Calculated properties

| Crystal | Symmetry | Theory | Result | observed |
|---|---|---|---|---|
| trigonal Li<sub>3</sub>TlF<sub>6</sub> | P-3c1, no. 165 | r²SCAN | crystal density 5.10 g/cc; formation energy with respect to competing phases 26 meV/atom; atomization energy per atom 3.91 eV atom⁻¹ | - |
| monoclinic Ca<sub>3</sub>La<sub>2</sub>Pd<sub>2</sub> | C2/c, no. 15 | r²SCAN | crystal density 4.65 g/cc; formation energy with respect to competing phases 36 meV/atom; atomization energy per atom 3.65 eV atom⁻¹; Fermi-level density of states 1.06 per eV per atom | - |
| Sc3SiS2 | Immm | r²SCAN | crystal density 3.36 g/cc; formation energy with respect to competing phases 9 meV/atom; Fermi-level density of states 0.29 per eV per atom | - |
| orthorhombic CsNaO | Pnma, no. 62 | r2SCAN+rVV10 | crystal density 4.43 g/cc; atomization energy per atom 2.81 eV atom⁻¹ | - |
| cubic CaMgIn<sub>6</sub> | Fm-3m, no. 225 | GGA-PBEsol | crystal density 6.42 g/cc; Fermi-level density of states 0.44 per eV per atom | - |
| tetragonal Zn<sub>2</sub>TlSb<sub>2</sub> | I4cm, no. 108 | r²SCAN | crystal density 7.30 g/cc; formation energy with respect to competing phases 36 meV/atom; atomization energy per atom 2.06 eV atom⁻¹; Fermi-level density of states 0.50 per eV per atom | - |
| L12 trinickel silicide | - | GGA-PBE | crystal density 7.87 g/cc; formation energy with respect to competing phases -20 meV/atom; atomization energy per atom 5.16 eV atom⁻¹; Fermi-level density of states 0.51 per eV per atom | density = 7.87 g/cm³ (cubic, calculated from X-ray lattice constants) |
| Na4LiSc3F14 | C2/m | r²SCAN | crystal density 2.84 g/cc; atomization energy per atom 5.05 eV atom⁻¹ | - |